DFT results

At the r2SCAN level, Cd2(O2)F2 in P21/c, no. 14 shows a magnetic moment of 0.00 μB per atom.